{"compound": "bare tetragonal SrTiO3(001), TiO2-ended", "system": "ordered monolayer of the alcohol C18H38O (R-OH → RO* + H*, R = octadecyl, H* on a surface anion)", "method": "optB88-vdW on rev-vdW-DF2 geometries", "remark": "not checked against measurements; a small difference, which magnifies errors; at one density or more, protons moved, so the layer isn't quite the equation's product", "differential reaction energy per molecule from 3.30 to 4.95 molecules/nm² (negative = favorable) [eV]": -3.3}
{"compound": "bare rutile TiO2(110)", "system": "ordered monolayer of the alcohol C18H38O (R-OH → RO* + H*, R = octadecyl, H* on a surface anion)", "method": "BEEF-vdW on rev-vdW-DF2 geometries", "remark": "not checked against measurements; sensitive to the slab's thickness; a small difference, which magnifies errors; at one density or more, protons moved, so the layer isn't quite the equation's product", "differential reaction energy per molecule from 2.61 to 3.49 molecules/nm² (negative = favorable) [eV]": -1.8}
{"compound": "pristine (110) surface of rutile SnO2", "system": "ordered monolayer of the carboxylic acid C13H10O2 (R-COOH → RCOO* + H*, R = biphenyl-4-yl, H* on a surface anion)", "method": "optB88-vdW on rev-vdW-DF2 geometries", "remark": "not checked against measurements; sensitive to the slab's thickness; a small difference, which magnifies errors", "differential reaction energy per molecule from 2.33 to 3.11 molecules/nm² (negative = favorable) [eV]": -2.8}
{"compound": "bare Au(111)", "system": "ordered monolayer of the alcohol C12H26O (R-OH → RO* + ½ H2, R = dodecyl)", "method": "optB88-vdW on rev-vdW-DF2 geometries", "remark": "not checked against measurements; without the herringbone reconstruction; a small difference, which magnifies errors", "differential reaction energy per molecule from 3.92 to 4.58 molecules/nm² (negative = favorable) [eV]": -1.1, "differential reaction energy per molecule from 4.58 to 5.49 molecules/nm² (negative = favorable) [eV]": -0.3}
{"compound": "bare Ru(0001)", "system": "ordered monolayer of the alcohol C10H5F17O (R-OH → RO* + ½ H2, R = 1H,1H,2H,2H-perfluorodecyl)", "method": "rev-vdW-DF2", "remark": "not checked against measurements; a small difference, which magnifies errors", "differential reaction energy per molecule from 2.27 to 2.65 molecules/nm² (negative = favorable) [eV]": -2.5, "differential reaction energy per molecule from 2.65 to 3.17 molecules/nm² (negative = favorable) [eV]": -1.0}
{"compound": "bare TiN(100)", "system": "ordered monolayer of the carboxylic acid C12H25NO2 (R-COOH → RCOO* + ½ H2, R = 11-aminoundecyl)", "method": "r²SCAN+rVV10 on rev-vdW-DF2 geometries", "remark": "not checked against measurements; a small difference, which magnifies errors", "differential reaction energy per molecule from 3.20 to 3.74 molecules/nm² (negative = favorable) [eV]": -3.9, "differential reaction energy per molecule from 3.74 to 4.48 molecules/nm² (negative = favorable) [eV]": -3.4}
{"compound": "bare MgO(100) surface", "system": "ordered monolayer of the phosphonic acid C8H19O3P (R-PO(OH)2 → RPO3H* + H*, R = octyl, H* on a surface anion)", "method": "optB88-vdW on rev-vdW-DF2 geometries", "remark": "not checked against measurements; a small difference, which magnifies errors", "differential reaction energy per molecule from 3.25 to 3.79 molecules/nm² (negative = favorable) [eV]": -3.1}
{"compound": "clean Al(111) single-crystal surface", "system": "ordered monolayer of the sulfonic acid C10H5F17O3S (R-SO3H → RSO3* + ½ H2, R = 1H,1H,2H,2H-perfluorodecyl)", "method": "BEEF-vdW on rev-vdW-DF2 geometries", "remark": "not checked against measurements; a thicker slab binds a little more weakly; a small difference, which magnifies errors", "differential reaction energy per molecule from 2.42 to 2.90 molecules/nm² (negative = favorable) [eV]": -3.0, "differential reaction energy per molecule from 2.90 to 3.63 molecules/nm² (negative = favorable) [eV]": -3.6}
{"compound": "clean Cu(100) single-crystal surface", "system": "ordered monolayer of the alcohol C10H5F17O (R-OH → RO* + ½ H2, R = 1H,1H,2H,2H-perfluorodecyl)", "method": "r²SCAN+rVV10 on rev-vdW-DF2 geometries", "remark": "not checked against measurements; a small difference, which magnifies errors", "differential reaction energy per molecule from 2.25 to 2.63 molecules/nm² (negative = favorable) [eV]": -1.6, "differential reaction energy per molecule from 2.63 to 3.16 molecules/nm² (negative = favorable) [eV]": -1.2}
{"compound": "clean Ir(111) single-crystal surface", "system": "ordered monolayer of the alkyne C20H38 (R-C≡CH → RCC* + ½ H2, R = octadecyl)", "method": "optB88-vdW on rev-vdW-DF2 geometries", "remark": "not checked against measurements; a thicker slab probably binds a little more strongly; a small difference, which magnifies errors", "differential reaction energy per molecule from 3.93 to 4.49 molecules/nm² (negative = favorable) [eV]": -2.6, "differential reaction energy per molecule from 4.49 to 5.24 molecules/nm² (negative = favorable) [eV]": -1.8}
{"compound": "bare RuO2(110) surface", "system": "ordered monolayer of the phosphonic acid C4H11O3P (R-PO(OH)2 → RPO3H* + H*, R = butyl, H* on a surface anion)", "method": "r²SCAN+rVV10 on rev-vdW-DF2 geometries", "remark": "not checked against measurements; r2SCAN+rVV10's magnetism here may be an artefact; a small difference, which magnifies errors; at one density or more, not every molecule is bonded to the surface; at one density or more, a proton has passed between the heads, so the equation gives their average form; at one density or more, without spin, though the layer may be magnetic", "differential reaction energy per molecule from 3.40 to 5.10 molecules/nm² (negative = favorable) [eV]": -1.5}